{"compound": "bare (111)-oriented rhodium surface", "system": "ordered monolayer of the carboxylic acid C13H10O2 (R-COOH → RCOO* + ½ H2, R = biphenyl-4-yl)", "method": "r2SCAN+rVV10 on rev-vdW-DF2 geometries", "remark": "not checked against measurements; a small difference, which magnifies errors", "reaction energy per added molecule (on going from 3.22 to 4.02 per nm², negative if favourable) [eV]": -2.3, "reaction energy per added molecule (on going from 4.02 to 4.60 per nm², negative if favourable) [eV]": -1.8}
{"compound": "hydroxylated rutile SnO2(110), with 4.7 terminal OH and 4.7 bridging OH per nm²", "system": "ordered monolayer of the silanetriol C6H8O3Si (O-H* + R-Si(OH)3 → O-Si(OH)2R* + H2O, R = phenyl)", "method": "optB88-vdW on rev-vdW-DF2 geometries", "remark": "not checked against measurements; sensitive to the slab's thickness; the silanes aren't cross-linked; a small difference, which magnifies errors; at one density or more, includes a rearrangement of the surface", "reaction energy per added molecule (on going from 3.11 to 4.66 per nm², negative if favourable) [eV]": -0.1}
{"compound": "bare (110)-oriented copper surface", "system": "ordered monolayer of the carboxylic acid C11H5F17O2 (R-COOH → RCOO* + ½ H2, R = 1H,1H,2H,2H-perfluorodecyl)", "method": "r2SCAN+rVV10 on rev-vdW-DF2 geometries", "remark": "not checked against measurements; a thicker slab binds a little more weakly; a small difference, which magnifies errors", "reaction energy per added molecule (on going from 2.79 to 3.19 per nm², negative if favourable) [eV]": -1.9, "reaction energy per added molecule (on going from 3.19 to 3.72 per nm², negative if favourable) [eV]": -2.3}
{"compound": "clean RuAl(110)", "system": "ordered monolayer of the carboxylic acid C5H10O2 (R-COOH → RCOO* + ½ H2, R = butyl)", "method": "BEEF-vdW on rev-vdW-DF2 geometries", "remark": "not checked against measurements; r2SCAN+rVV10's magnetism here may be an artefact; a small difference, which magnifies errors", "reaction energy per added molecule (on going from 3.19 to 3.99 per nm², negative if favourable) [eV]": -1.1, "reaction energy per added molecule (on going from 3.99 to 5.32 per nm², negative if favourable) [eV]": -0.8}
{"compound": "bare rutile TiO2(110)", "system": "ordered monolayer of the sulfonic acid C8H18O3S (R-SO3H → RSO3* + H*, R = octyl, H* on a surface anion)", "method": "r2SCAN+rVV10 on rev-vdW-DF2 geometries", "remark": "not checked against measurements; sensitive to the slab's thickness; a small difference, which magnifies errors", "reaction energy per added molecule (on going from 2.61 to 3.49 per nm², negative if favourable) [eV]": -1.8}
{"compound": "bare tetragonal SrTiO3(001), SrO-ended", "system": "ordered monolayer of the sulfonic acid C8H18O3S (R-SO3H → RSO3* + H*, R = octyl, H* on a surface anion)", "method": "rev-vdW-DF2", "remark": "not checked against measurements; a small difference, which magnifies errors", "reaction energy per added molecule (on going from 2.20 to 3.30 per nm², negative if favourable) [eV]": -3.2, "reaction energy per added molecule (on going from 3.30 to 4.95 per nm², negative if favourable) [eV]": -2.4}
{"compound": "bare (110)-oriented molybdenum surface", "system": "ordered monolayer of the thiol C6H6S (R-SH → RS* + ½ H2, R = phenyl)", "method": "rev-vdW-DF2", "remark": "not checked against measurements; a small difference, which magnifies errors; at one density or more, a ring has leant over, and binds through its carbons", "reaction energy per added molecule (on going from 3.58 to 4.09 per nm², negative if favourable) [eV]": -2.7, "reaction energy per added molecule (on going from 4.09 to 4.77 per nm², negative if favourable) [eV]": -2.6}
{"compound": "clean MgO(100)", "system": "ordered monolayer of the carboxylic acid C13H26O2 (R-COOH → RCOO* + H*, R = dodecyl, H* on a surface anion)", "method": "BEEF-vdW on rev-vdW-DF2 geometries", "remark": "not checked against measurements; a small difference, which magnifies errors", "reaction energy per added molecule (on going from 3.25 to 3.79 per nm², negative if favourable) [eV]": -2.4, "reaction energy per added molecule (on going from 3.79 to 4.55 per nm², negative if favourable) [eV]": -2.5}
{"compound": "clean GaN(10-10)", "system": "ordered monolayer of the phosphonic acid C11H23O3P (R-PO(OH)2 → RPO3H* + H*, R = undec-10-enyl, H* on a surface anion)", "method": "optB88-vdW on rev-vdW-DF2 geometries", "remark": "not checked against measurements; a small difference, which magnifies errors; at one density or more, protons moved, so the layer isn't quite the equation's product", "reaction energy per added molecule (on going from 2.43 to 3.04 per nm², negative if favourable) [eV]": -6.3, "reaction energy per added molecule (on going from 3.04 to 4.06 per nm², negative if favourable) [eV]": -3.4}
{"compound": "adsorbate-free monoclinic ZrO2(001) surface", "system": "ordered monolayer of the sulfonic acid C4H10O3S (R-SO3H → RSO3* + H*, R = butyl, H* on a surface anion)", "method": "rev-vdW-DF2", "remark": "not checked against measurements; the surface may rebuild to a lower form; a small difference, which magnifies errors; at one density or more, includes a rearrangement of the surface", "reaction energy per added molecule (on going from 2.48 to 3.73 per nm², negative if favourable) [eV]": -2.8}
{"compound": "adsorbate-free monoclinic HfO2(001) surface", "system": "ordered monolayer of the carboxylic acid C7H5F9O2 (R-COOH → RCOO* + H*, R = 1H,1H,2H,2H-perfluorohexyl, H* on a surface anion)", "method": "optB88-vdW on rev-vdW-DF2 geometries", "remark": "not checked against measurements; the surface may rebuild to a lower form; a small difference, which magnifies errors; at one density or more, includes a rearrangement of the surface", "reaction energy per added molecule (on going from 1.90 to 2.53 per nm², negative if favourable) [eV]": -2.8, "reaction energy per added molecule (on going from 2.53 to 3.79 per nm², negative if favourable) [eV]": -2.6}
{"compound": "clean AlN(10-10)", "system": "ordered monolayer of the amine C8H19N (R-NH2 → RNH2*, R = octyl)", "method": "BEEF-vdW on rev-vdW-DF2 geometries", "remark": "not checked against measurements; a small difference, which magnifies errors; at one density or more, protons moved, so the layer isn't quite the equation's product", "reaction energy per added molecule (on going from 2.59 to 3.24 per nm², negative if favourable) [eV]": -2.7, "reaction energy per added molecule (on going from 3.24 to 4.32 per nm², negative if favourable) [eV]": -2.4}
{"compound": "bare (111)-oriented gold surface", "system": "ordered monolayer of the carboxylic acid C12H22O2 (R-COOH → RCOO* + ½ H2, R = undec-10-enyl)", "method": "optB88-vdW on rev-vdW-DF2 geometries", "remark": "not checked against measurements; without the herringbone reconstruction; a small difference, which magnifies errors", "reaction energy per added molecule (on going from 3.92 to 4.58 per nm², negative if favourable) [eV]": -1.1, "reaction energy per added molecule (on going from 4.58 to 5.49 per nm², negative if favourable) [eV]": -1.6}
{"compound": "clean wurtzite ZnO(10-10)", "system": "ordered monolayer of the sulfonic acid C8H18O3S (R-SO3H → RSO3* + H*, R = octyl, H* on a surface anion)", "method": "BEEF-vdW on rev-vdW-DF2 geometries", "remark": "not checked against measurements; a small difference, which magnifies errors", "reaction energy per added molecule (on going from 2.39 to 2.98 per nm², negative if favourable) [eV]": -3.7, "reaction energy per added molecule (on going from 2.98 to 3.98 per nm², negative if favourable) [eV]": -1.9}
{"compound": "4H-SiC(0001), with one OH on each top Si atom", "system": "ordered monolayer of the aminosilane C6H17NSi (O-H* + R-SiMe2(NMe2) → O-SiMe2R* + HNMe2, R = ethyl)", "method": "optB88-vdW on rev-vdW-DF2 geometries", "remark": "not checked against measurements; on the hexagonally stacked one of this polytype's two terraces; a small difference, which magnifies errors", "reaction energy per added molecule (on going from 2.04 to 2.44 per nm², negative if favourable) [eV]": 0.9, "reaction energy per added molecule (on going from 2.44 to 3.05 per nm², negative if favourable) [eV]": -1.6}